Calculations on RhCo (R3̄m) with PET-OMat-S (machine-learned potential) (remark: not the ground state) yield an energy relative to the Cmmm structure of -154.0 meV/atom.

With DFT (PBEsol), we obtain for BiTaO₄ (Cmmm) (initial structure: P2/m) an energy relative to the Cmmm structure of 0.00 meV/atom.